Compound	Space group	System	Theory	Remark	Result	expt.
HfS3Se5Sn3	P3m1, no. 156	uniaxial strain ε = +1% along [11-20]	r²SCAN+D3(BJ)	-	energy relative to the unstrained cell 0.863 meV/atom; uniaxial stress, positive in tension 1.102 GPa	-
Mg4MoO10Te	Amm2, no. 38	-	HSEsol	-	volume 11.7 Å³ per atom	-
BO4RbTi	F-43m, no. 216	-	PBEsol	-	bulk modulus 126 GPa	-
LaPt3B	P4mm	-	HSE06	-	volume 16.6 Å³ per atom	-
Al2Hf6Pt	P-62m, no. 189	biaxially strained by -3% in the (11-20) plane	r2SCAN	-	density of states within about 0.2 eV of the Fermi level 0.711 states/eV per atom; energy relative to the unstrained cell 27.28 meV/atom; mean in-plane stress, positive in tension -7.506 GPa	-
ClF2Rb	R-3m, no. 166	constrained to the CsClF2 lattice	PBEsol	-	static dielectric constant 8.1	-
O8Pb2Ti3	C2/m, no. 12	biaxially strained by +1% in the (010) plane	SCAN0	-	calculated smallest direct gap 4.159 eV	-
Au2RhTa	P4/mmm, no. 123	constrained to the TaRhNi2 lattice	MS-PBEl	-	density of states within about 0.2 eV of the Fermi level 1.053 states/eV per atom; mean Fermi velocity 2.747 10⁵ m/s	-
Fe2Co2PtNi	P4/mmm	-	r²SCAN+rVV10	-	density of states within about 0.2 eV of the Fermi level 0.674 states/eV per atom; spin polarisation near the Fermi level -63.28 %; largest spin moment on one atom 3.022 μB	-
AgBr2GaI2	P1, no. 1	-	PBEsol	-	mean electronic relative permittivity 4.113; long-wavelength refractive index (mean over directions) 2.028	-
anti-PbCl2-type Rb2Te	-	-	RS-DDH	-	calculated band gap 3.38 eV	Rb2Te (phase not stated): band gap = 3.3 eV
RbScZnBr4Cl2	C2	-	HSE06	-	density 3.246 g/cm³; mean distance to the nearest neighbour 2.636 Å; lattice constant a 6.709 Å; lattice constant b 11.73 Å; lattice constant c 7.626 Å; β of the conventional cell 92.27 °	-
CoMo	P4/mmm, no. 123	biaxially strained by -1% in the (001) plane	r2SCAN	-	density of states within about 0.2 eV of the Fermi level 0.548 states/eV per atom; mean Fermi velocity 6.193 10⁵ m/s; energy relative to the unstrained cell 3.943 meV/atom; mean in-plane stress, positive in tension -5.289 GPa	-
h-BN	P63/mmc	-1.5% uniaxial strain along [1-100]	r²SCAN+rVV10	-	lattice constant a 2.475 Å; density 2.359 g/cm³; mean distance to the nearest neighbour 1.428 Å; shortest distance from B to its first shell of neighbours 1.428 Å; longest distance from B to its first shell of neighbours 1.439 Å; mean transverse strain 0.180 %	unstrained BN (h-BN, P63/mmc): a = 2.504, c = 6.66 Å (298 K, X-ray structural analysis); unstrained BN (hexagonal, P63/mmc): density = 2.255 g/cm³ (293 K)
PdPtSi	F-43m, no. 216	-	PBEsol+SOC	-	density of states within about 0.2 eV of the Fermi level 0.473 states/eV per atom	-
CS3Sc4	I4/mmm, no. 139	-	HSE06	without LO-TO splitting	highest zone-center phonon frequency 541 cm⁻¹	-